Compound, Space group, System, Theory, Remark, Result
H-covered Si(110), -, "neutral N atom on Si's site, 1.25 nm² cell", r²SCAN+rVV10, this method missed its lab check; includes a rearrangement of the surface, "energy change on moving the atom from the sixth layer to the top layer -1.16 eV; ΔE_seg(L6→L2), negative for favourable segregation -0.41 eV; segregation energy from the 6th to the 3rd atomic layer, negative if favorable 0.01 eV; layer-6-to-layer-4 segregation energy, negative values favour segregation -0.01 eV"
SiHBr3 adsorbed on Si-terminated TiSi(210) (axes b < c < a), -, -, optB88-vdW//rev-vdW-DF2, "the same calculation in rev-vdW-DF2 missed its lab check on binding energies; some starts fell apart, so it may be short-lived", harmonic Gibbs free energy of adsorption at 10 Pa and 200 °C -0.47 eV; harmonic Gibbs free energy of adsorption at 10 Pa and 300 °C -0.21 eV; harmonic Gibbs free energy of adsorption at 10 Pa and 400 °C 0.04 eV
Nb (columbium), Im-3m, "jump of one solute Mo atom into a neighboring Nb vacancy, 2.86 Å jump with fractional vector 0.5, 0.5, 0.5", PBEsol + a wind-force scattering model, the same calculation in r2SCAN missed its lab check; its sign is often wrong in transition metals, "electromigration wind-force coefficient K, Z*_wind × ρ, with j parallel to the jump vector (negative = force in the direction of electron flow) 115 μΩ·cm"
clean W(110) surface, -, "reaction MoCl5 → MoCl4* + Cl* at a full inhibitor layer of CF3COOH (bound by CF3COOH → C2OF3* + O* + ½ H2; 3.4 per nm²), less one molecule per cell,, 1.48 nm² cell", optB88-vdW//r²SCAN+rVV10, not checked against measurements, "reaction energy before product desorption, relative to the separated reactants -2.70 eV"
charge-compensated Gd-doped tetragonal ZrO2 (P42/nmc) with Gd on 12.5% of cation sites and vacancies on 3.12% of O sites, -, "clamped to the polar phase's (001) plane at 0% biaxial strain, in its own lowest orientation, one quasi-random Zr28Gd4O62 cell", r²SCAN+rVV10, "the tetragonal cell is distorted, and is tetragonal only on average", effective coordination number of Gd 7.5; average bond distance of Gd to its bonded neighbors 2.365 Å; effective coordination number of Zr 6.5; average bond distance of Zr to its bonded neighbors 2.147 Å; effective coordination number of O 3.3; average bond distance of O to its bonded neighbors 2.166 Å
"CH2CNCH2 adsorbate on IrSi(011) with Si termination, indexed with axes b < a < c", -, -, rev-vdW-DF2, -, net QTAIM charge on the adsorbate -1.12 e; ΔΦ upon adsorption (1 adsorbate per 1.57 nm²) -0.20 eV; highest harmonic wavenumber of the adsorbate 2993 cm⁻¹
bare Si(100) in the p(2×2) buckled-dimer reconstruction, -, "P atom (bonded to 2 Si of the surface) of reacted PCl3 (split into P (on Si) and 3 × Cl (on Si)), coverage 0.85 per nm²", PBEsol ΔSCF on r²SCAN+rVV10 geometries, "its lab check passed, but had no case like this; other products may be lower", phosphorus 2p3/2 ionisation energy referred to the adsorbate-free surface's vacuum level after calibration against a single measured line 133.19 eV
H-terminated Si0.5Ge0.5(100)-(2×1) surface with one H per dimer atom, -, "etch step (*Ge)2(*GeH)SiH + HF(g) → (*Ge)2SiHF + *GeH2 (HF breaking the Si-Ge dimer bond), at a site where one Si atom starts bonded to H at 1.49, Ge at 2.38, Ge at 2.39, Ge at 2.44 Å, 1.22 nm² cell", r²SCAN+rVV10, one random arrangement of the alloy, "ZPE correction to the activation energy from the adsorbed state -0.06 eV; zero-point vibrational energy correction to the TS energy, with separated reactants as the zero of energy -0.02 eV; zero-point vibrational energy correction to the adsorption energy before reaction 0.04 eV; zero-point correction to ΔEr, infinitely separated reactants to product 0.03 eV"